Calculated properties

Formula, Case, Method, Remark, Result
dissociation of adsorbed cyclo[CCCH2CHCHCCHCH] into cyclo[CCCHCHCCHCHCH]* and H* on Rh(111), -, optB88-vdW//rev-vdW-DF2, the same calculation in rev-vdW-DF2 missed its lab check, activation barrier from the adsorbed reactant 0.76 eV
reaction RuO(cymene)* → RuO* + cymene* on Ru(10-15), cymene: p-cymene, RPBE//rev-vdW-DF2, a bond is so stretched that an adsorbate may be little more than its pieces; the path may not begin at the reactant's pose, activation barrier from the adsorbed reactant 0.20 eV
Al(N(CH3)2)3Cl* decomposition to Al(N(CH3)2)3* + Cl* on the Al termination of Al3Ti(110), -, RPBE//rev-vdW-DF2, -, activation barrier from the adsorbed reactant 0.59 eV
bond-breaking step that turns adsorbed CH3NCH2 into adsorbed CH3NCH plus hydrogen adatom on Hf/N-terminated HfN(100), -, RPBE//rev-vdW-DF2, the program warned about an electronic state, activation barrier from the adsorbed reactant 0.82 eV; energy of the transition state relative to the gas-phase reactant -0.52 eV
"splitting of surface-bound SiHN(CH3)2 into surface-bound SiN(CH3)2 and one hydrogen adatom on the silicon/titanium-terminated (131) face of C54 TiSi2 (a-axis shortest, c-axis longest)", -, rev-vdW-DF2, this method missed its lab check, activation barrier from the adsorbed reactant 0.49 eV
the reaction AlHI* → AlI* + H* on Al-terminated θ-CuAl2(001), -, RPBE//rev-vdW-DF2, -, activation barrier from the adsorbed reactant 0.44 eV
bond-breaking step that turns adsorbed PF3 into adsorbed PF2 plus fluorine adatom on Al/Ni-terminated NiAl(110), -, rev-vdW-DF2, this method missed its lab check, activation barrier from the adsorbed reactant 0.68 eV; energy of the transition state relative to the gas-phase reactant -0.36 eV
transfer of CH3 from adsorbed Si(CH3)3(OC(CF3)(CHC(CF3)(O))) to the Ir(111) surface to leave adsorbed Si(CH3)2(OC(CF3)(CHC(CF3)(O))), -, rev-vdW-DF2, this method missed its lab check, activation barrier from the adsorbed reactant 0.99 eV; energy of the transition state relative to the gas-phase reactant -1.09 eV